DFT results

We ran r²SCAN on a N–B defect pair ($\mathrm{N_{Ge}}$–$\mathrm{B_{Ge}}$) in diamond-cubic Ge (exp. lattice, q = 0, C3v) and found that its mean N–Ge distance over 3 neighbors of the defect N atom in a 64-site cell with one k-point is 1.964 Å, its mean B–Ge distance over 3 neighbors of the defect B atom in a 64-site cell with one k-point is 2.076 Å and its net spin magnetic moment is 0 μB.